Calculations on a surface Zn atom (bonded to 3 O, and to N of the adsorbate; 1.1 Å below the adsorbate-free surface's top heavy atom) beside the adsorbed product of the step O-H* + Ga(NMe2)3 → O-Ga(NMe2)2* + HNMe2 on hydroxylated (0001) surface of wurtzite ZnO with 5.6 bridging OH groups per nm² (surface coverage 0.92 nm⁻²) with r2SCAN on r2SCAN+rVV10 geometries (remark: the slab has an unscreened polarization field; the product may have lower forms) yield an atoms-in-molecules (AIM) charge on Zn in the ground state of 1.24 e.

Calculations on an additional zinc atom in the amorphous ZrSiO₄ matrix (charge +1 e, most stable site in each amorphous cell, cell-averaged) with r²SCAN (remark: a learned potential made the glass; charge or spin leaves the guest in some cells) yield a Zn Bader charge of 1.08 e and a net spin magnetization of 1 μ_B.

Calculations on nitrogen incorporated on the selenium sublattice neighboring indium incorporated on the zinc sublattice in zinc selenide ZnSe (charge state 0) with r²SCAN yield a Zn Bader charge averaged over 3 atoms located 2.5 Å from the center of the defect of 0.91 e, a Se Bader charge averaged over 3 atoms located 3.3 Å from the center of the defect of -0.82 e, a Se Bader charge averaged over 5 atoms located 4.0 Å from the center of the defect of -0.82 e, a Se Bader charge averaged over 3 atoms located 4.8 Å from the center of the defect of -0.82 e and a Zn Bader charge averaged over 2 atoms located 5.3 Å from the center of the defect of 0.81 e.